{"formula": "Mo(110), with half a layer of O in threefold hollows (2×1)", "case": "C atom (bonded to 3 H and O) of intact adsorbed MeOH, coverage 0.89 per nm²", "xc": "RPBE ΔSCF on r²SCAN+rVV10 geometries", "EB(C 1s) (EF = 0, calibrated to one experimental line) [eV]": 286.70}
{"formula": "clean Si-Co-Si trilayer-terminated CoSi₂(111)", "case": "C atom (bonded to O and 2 C) of intact adsorbed acetylacetone (enol), surface coverage 0.91 nm⁻²", "xc": "r²SCAN ΔSCF on r²SCAN+rVV10 geometries", "remark": "its lab check passed, but had no case like this", "EB(C 1s) (EF = 0, calibrated to one experimental line) [eV]": 285.76}